Simulation summary

- zinc-blende SiGe [F-43m], vacancy of Si, an ordered alloy, charge -1, spin 3/2, about Td symmetry, nucleus: Si with 4 Ge at 2.40 to 2.42 Å, 2.42 Å from the atom with the most spin, mean of 12 alike: DD-PBE0 on HSE06 geometries net spin on the atom (in its Voronoi cell) 0.056 electrons
- cubic diamond (C), point defect Ti_C, charge -1, spin 1/2, about D2d symmetry, nucleus: C with 3 C at 1.49 Å and 1 Ti at 1.85 Å, 1.85 Å from the atom with the most spin, mean of 4 alike: r2SCAN on HSE06 geometries net spin on the atom (in its Voronoi cell) 0.015 electrons
- diamond cubic Si, Ge_Si-Coᵢ, charge +1, spin 1, about C2v symmetry, nucleus: Si with 4 Si at 2.36 to 2.39 Å and 1 Co at 2.75 Å, 2.75 Å from the atom with the most spin, mean of 4 alike: HSE06 net spin on the atom (in its Voronoi cell) -0.007 electrons, net s spin on the atom (in its PAW sphere) 0.002 electrons, net p spin on the atom (in its PAW sphere) -0.005 electrons, net d spin on the atom (in its PAW sphere) 0.002 electrons
- monoclinic HfO₂, Si_Hf-Oᵢ, charge -1, spin 1/2, about C1 symmetry, nucleus: Si with 4 O at 1.63 to 1.66 Å, part of the defect, 3.09 Å from the atom with the most spin: DD-PBE0 on HSE06 geometries (remark: this charge is never the stable one) net spin on the atom (in its Voronoi cell) 0.012 electrons
- zinc-blende GaAs, N_As-V_Ga, charge -2, spin 1/2, about C1 symmetry, nucleus: Ga with 4 As at 2.47 to 2.50 Å, 5.77 Å from the atom with the most spin: r2SCAN on HSE06 geometries net spin on the atom (in its Voronoi cell) 0.034 electrons
- HfZrO₄ [Pc], C_O-Hᵢ, polar orthorhombic phase, Hf and Zr in alternate (001) planes, charge 0, spin 1/2, on the O site with 2 Hf and 1 Zr at a mean 2.11 Å, about C1 symmetry, nucleus: Hf with 6 O at 2.07 to 2.23 Å, 1 C at 2.15 Å and 1 H at 2.54 Å, 2.15 Å from the atom with the most spin: PBEsol on HSE06 geometries (remark: this charge is never the stable one) net spin on the atom (in its Voronoi cell) 0.008 electrons
- beta-Si₃N₄, O_N-V_N, charge +1, spin 1/2, on the N site with 3 Si at a mean 1.73 Å and the N site with 3 Si at a mean 1.74 Å, about Cs symmetry, nucleus: Si with 3 N at 1.72 to 1.75 Å, 2.71 Å from the atom with the most spin: PBEsol on HSE06 geometries (remark: this charge is never the stable one) net spin on the atom (in its Voronoi cell) 0.158 electrons
- InGaZnO₄ [P2/m], point defect P_O, Ga and Zn ordered in rows, charge +2, spin 1/2, on the O site with 2 Ga and 2 Zn at a mean 2.03 Å, about C1 symmetry, nucleus: P with 1 O at 1.61 Å, 1 Zn at 2.30 Å and 2 Ga at 2.32 Å, part of the defect and with the most spin: HSE06 (remark: this charge is never the stable one) net spin on the atom (in its Voronoi cell) 0.493 electrons, net s spin on the atom (in its PAW sphere) 0.011 electrons, net p spin on the atom (in its PAW sphere) 0.298 electrons, net d spin on the atom (in its PAW sphere) 0.013 electrons